Calculated properties

Within PBEsol, wurtzite Al0.75Sc0.25N doped with 8.33% Y on the cation sites (stress-free, Al32Sc12Y4N48 SQS supercell, one configuration) (remark: the same calculation in r2SCAN+rVV10 missed its lab check) is found to have an electromechanical coupling kt² of 20.2 %.
Within r2SCAN, wurtzite GaN doped with 8.33% Nd on the cation sites (stress-free, Ga44Nd4N48 SQS supercell, one configuration) (remark: not checked against measurements) is found to have an electromechanical coupling kt² of 2.2 %.
wurtzite GaN doped with 16.7% La on the cation sites (stress-free, Ga40La8N48 SQS supercell, one configuration) was studied in PBEsol (remark: not checked against measurements), where its electromechanical coupling kt² equals 2.5 %.
Within r2SCAN, wurtzite-structure AlN containing 25 at.% beryllium and 25 at.% hafnium relative to total cations (stress-free, Al24Be12Hf12N48 SQS supercell, one configuration) (remark: the same calculation in r2SCAN+rVV10 missed its lab check) is found to have an electromechanical coupling kt² of 18.4 %.